DFT results

With GGA-PBE, we obtain for MgZn2SiO5 (space group P4/nmm) an average volume per atom of 11 Å³ per atom. Calculations on the (001) surface of ZrNi4As2 (space group P42/mnm) (9.3 Å film) with DFT-LDA yield a work function of 4.7 eV.